- ordered PtGe₀.₅Si₀.₅(110) surface (space group P4mm), 9.8 Å thick film: PBEsol mean distance to the nearest neighbour 2.461 Å, distance between the film's outermost nuclei 7.590 Å, shortest distance between two atoms 2.414 Å
- TiMoSi2 (space group Pmn21), (100) surface, 5.9 Å film: PBEsol mean distance to the nearest neighbour 2.441 Å, distance between the film's outermost nuclei 4.131 Å, shortest distance between two atoms 2.406 Å
- CdZnO2 (space group R3m), (11-20) surface, 5.1 Å film: r2SCAN mean distance to the nearest neighbour 1.951 Å, distance between the film's outermost nuclei 3.602 Å, shortest distance between two atoms 1.853 Å
- BiSbTe₃ (space group Cm), freestanding sheet, layer count 2: PBE+D3(BJ) mean distance to the nearest neighbour 3.043 Å, height between the outermost atoms 17.64 Å, mean spacing of the layers 10.12 Å
- AgCu₆(001) surface (space group C2/m), 11.5 Å thick film: r2SCAN mean distance to the nearest neighbour 2.496 Å, distance between the film's outermost nuclei 10.53 Å, shortest distance between two atoms 2.455 Å
- FeB-type TiSi (space group Pnma), (100) surface, 9.7 Å film: PBEsol mean distance to the nearest neighbour 2.445 Å, distance between the film's outermost nuclei 8.088 Å, shortest distance between two atoms 2.372 Å
- VSi₂, slab cut parallel to the (0001) plane, roughly 11 Å in thickness, outermost V sites occupied by Mo: PBEsol (remark: doubtful) mean distance to the nearest neighbour 2.476 Å, height between the outermost atoms 8.645 Å, distance from a replaced site to the nearest atom of the rest of the film 2.436 Å
- GaAlN2 (space group Pmc21), (010) surface, 16.5 Å film: PBE mean distance to the nearest neighbour 1.895 Å, distance between the film's outermost nuclei 14.49 Å, shortest distance between two atoms 1.825 Å
- KSn₂AsBr₂(112̄0) surface (space group P6̄m2), 4.2 Å thick film: r2SCAN mean distance to the nearest neighbour 2.872 Å, distance between the film's outermost nuclei 2.098 Å, shortest distance between two atoms 2.770 Å
- HfZr₂MoC₄(010) surface (space group Cm), 6.5 Å thick film: PBE mean distance to the nearest neighbour 2.115 Å, distance between the film's outermost nuclei 4.841 Å, shortest distance between two atoms 2.015 Å
- ordered Hf₀.₇₅Zr₀.₂₅SnS₂Se₂, freestanding sheet: PBE mean distance to the nearest neighbour 2.602 Å, height between the outermost atoms 3.263 Å, lattice constant a 13.18 Å, lattice constant b 14.92 Å, mean distance from Hf to its 6 nearest neighbours 2.639 Å, mean distance from Zr to its 6 nearest neighbours 2.656 Å
- ordered Sb₂S₁.₅Te₁.₅(010) surface (space group C2/m), 8.2 Å thick film: PBE mean distance to the nearest neighbour 2.588 Å, distance between the film's outermost nuclei 9.171 Å, shortest distance between two atoms 2.434 Å
- B₂CTe (space group R3m), freestanding sheet, thickness 1 layer: rVV10 mean distance to the nearest neighbour 1.812 Å, height between the outermost atoms 3.020 Å, lattice constant a 3.139 Å
- Zr₂N(100) surface (space group P4₂/mnm), 13.4 Å thick film: PBEsol mean distance to the nearest neighbour 2.228 Å, distance between the film's outermost nuclei 12.40 Å, shortest distance between two atoms 2.127 Å
- rutile GeO2 (space group P42/mnm), (100) surface, 4.5 Å film: PBE mean distance to the nearest neighbour 1.845 Å, distance between the film's outermost nuclei 4.179 Å, shortest distance between two atoms 1.842 Å
- LiSnSb(100) surface (space group Cmc2₁), 6.4 Å thick film: PBEsol mean distance to the nearest neighbour 2.855 Å, distance between the film's outermost nuclei 4.686 Å, shortest distance between two atoms 2.780 Å
- TiGeSi(001) surface (space group C2/c), 8.7 Å thick film: PBE mean distance to the nearest neighbour 2.534 Å, distance between the film's outermost nuclei 6.971 Å, shortest distance between two atoms 2.442 Å
- CuAl₃(111) surface (space group Pm3̄m), 11.4 Å thick film: PBE mean distance to the nearest neighbour 2.692 Å, distance between the film's outermost nuclei 9.002 Å, shortest distance between two atoms 2.657 Å
- beta-quartz BeF₂(101̄1) surface, 6.6 Å thick film: r2SCAN mean distance to the nearest neighbour 1.504 Å, distance between the film's outermost nuclei 5.247 Å, shortest distance between two atoms 1.410 Å
- W2MoGeSi5 (space group Cm), (010) surface, 6.8 Å film: PBEsol mean distance to the nearest neighbour 2.542 Å, distance between the film's outermost nuclei 4.963 Å, shortest distance between two atoms 2.494 Å
- TiCrCl₆ (space group R3), freestanding sheet, thickness 1 layer: rev-vdW-DF2 mean distance to the nearest neighbour 2.369 Å, height between the outermost atoms 2.721 Å, lattice constant a 6.098 Å
- β-Sn₃N₄(0001) surface, 5.2 Å thick film: PBEsol mean distance to the nearest neighbour 2.010 Å, distance between the film's outermost nuclei 4.791 Å, shortest distance between two atoms 1.940 Å
- NbV2Si6 (space group C222), (001) surface, 12.9 Å film: PBE mean distance to the nearest neighbour 2.504 Å, distance between the film's outermost nuclei 10.96 Å, shortest distance between two atoms 2.446 Å
- cubic GeTe (space group Fm-3m), (100) surface, 6.0 Å film: PBEsol (remark: doubtful: the cells may differ in a second way, such as a distortion that only some of them made, so their differences needn't come from the stated change) mean distance to the nearest neighbour 2.700 Å, distance between the film's outermost nuclei 3.062 Å, shortest distance between two atoms 2.700 Å